Computed values

[DFT-PBE] CsCl-type RuSi, +2% biaxial strain in the (001) plane: E_strain = 16.16 meV atom⁻¹, average in-plane normal stress (+ tensile, − compressive) = 10.04 GPa
[DFT-PBEsol] BaSnHf₂O₆ in #25, -0.8% biaxial strain in the (001) plane: E_strain = 1.821 meV atom⁻¹, average in-plane normal stress (+ tensile, − compressive) = -2.349 GPa
[DFT-PBE] InAlBi2 in P-4m2, +0.8% biaxial strain in the (001) plane: E_strain = 0.710 meV atom⁻¹, average in-plane normal stress (+ tensile, − compressive) = 0.388 GPa
[GFN1-xTB (tight binding)] In₅GaN₆ in #156, -1% uniaxial strain along [11-20]: E_strain = 0.450 meV atom⁻¹, uniaxial normal stress (compression negative) = -0.872 GPa
[PET-OMat-S (machine-learned potential)] BaSrHf₂O₆ in #123, +2% biaxial strain in the (100) plane: E_strain = 12.21 meV atom⁻¹, average in-plane normal stress (+ tensile, − compressive) = 6.446 GPa
[rigid-ion Morse (force field)] ordered Mg₀.₄Zn₀.₆O in #8, +1.5% shear strain between [010] and [001]: E_strain = 0.248 meV atom⁻¹, shearing stress = 0.448 GPa
[PBEsol+D3(BJ)] Cd3Se2Te in P3m1, +1% biaxial strain in the (0001) plane: E_strain = 1.337 meV atom⁻¹, average in-plane normal stress (+ tensile, − compressive) = 0.821 GPa
[PET-MAD-S 1.6 (machine-learned potential)] YSc₂InN₄ in #10, -0.5% uniaxial strain along [001]: E_strain = 0.271 meV atom⁻¹, uniaxial normal stress (compression negative) = -1.468 GPa
[PET-MAD-S 1.6 (machine-learned potential)] V₂W₃N₅ in #187, +2.4% uniaxial strain along [0001], other dimensions held: E_strain = 11.26 meV atom⁻¹, uniaxial normal stress (compression negative) = 15.57 GPa
[PBE+D3(BJ)] SnSiO4 in P2, +1.6% biaxial strain in the (100) plane: E_strain = 1.322 meV atom⁻¹, average in-plane normal stress (+ tensile, − compressive) = 0.972 GPa
[PET-OMAD-S (machine-learned potential)] GeBi₂Te₄, two-dimensional structure, +0.5% biaxial strain in its plane: E_strain = 0.256 meV atom⁻¹, mean in-plane 2D stress (positive = tensile) = 0.346 N/m
[MACE-MPA-0 (machine-learned potential)] ScGa2In3N6 in C2/m, +2% uniaxial strain along [001]: E_strain = 3.645 meV atom⁻¹, uniaxial normal stress (compression negative) = 4.919 GPa
[CHGNet 0.3.0+D3(BJ) (machine-learned potential)] W₃MoS₂Se₆ in #156, +1.6% biaxial strain in the (0001) plane, other dimensions held: E_strain = 8.816 meV atom⁻¹, average in-plane normal stress (+ tensile, − compressive) = 3.894 GPa
[rSCAN] Hf₂Zr₂Se₄Te₃S, two-dimensional structure, +2% uniaxial strain along a shortest lattice vector: E_strain = 3.143 meV atom⁻¹, uniaxial stress as force per unit width (positive for tension) = 1.179 N/m
[CHGNet 0.3.0 (machine-learned potential)] C, two-dimensional structure, +0.5% biaxial strain in its plane: E_strain = 0.937 meV atom⁻¹, mean in-plane 2D stress (positive = tensile) = 1.432 N/m
[DFT-r2SCAN] Cs2ClBr in P4/mmm, +3.6% biaxial strain in the (001) plane: E_strain = 10.45 meV atom⁻¹, average in-plane normal stress (+ tensile, − compressive) = 1.219 GPa
[r2SCAN+rVV10] Sb₃AsSe₃ in #160, -2.4% uniaxial strain along [1-100]: E_strain = 1.330 meV atom⁻¹, uniaxial normal stress (compression negative) = -0.566 GPa
[SevenNet-l3i5 (machine-learned potential)] YSc₂N₃ in #71, +1% uniaxial strain along [100], other dimensions held: E_strain = 1.348 meV atom⁻¹, uniaxial normal stress (compression negative) = 3.375 GPa
[SevenNet-0 (machine-learned potential)] CdGeAs2 in Amm2, -2% biaxial strain in the (001) plane: E_strain = 1.681 meV atom⁻¹, average in-plane normal stress (+ tensile, − compressive) = -0.536 GPa
[PW91] ordered Ge₀.₇₅Si₀.₂₅ in #160, -3% biaxial strain in the (10-10) plane: E_strain = 21.20 meV atom⁻¹, average in-plane normal stress (+ tensile, − compressive) = -5.119 GPa
[WC] NiAs-type PtSn, +2% uniaxial strain along [11-20], other dimensions held (remark: doubtful: it includes the strain energy of another functional's geometry): E_strain = 15.57 meV atom⁻¹
[DFT-PBEsol] CuPt-ordered In₀.₅Ga₀.₅As in #160, +0.8% biaxial strain in the (0001) plane: E_strain = 1.168 meV atom⁻¹, average in-plane normal stress (+ tensile, − compressive) = 1.006 GPa
[DFT (LDA)] h-BN, -3% biaxial strain in the (0001) plane: E_strain = 60.73 meV atom⁻¹, average in-plane normal stress (+ tensile, − compressive) = -39.59 GPa
[DFT-PBE] Pb₂GeSe₃ in #164, +2.4% shear strain between [0001] and [1-100]: E_strain = 2.185 meV atom⁻¹, shearing stress = 1.054 GPa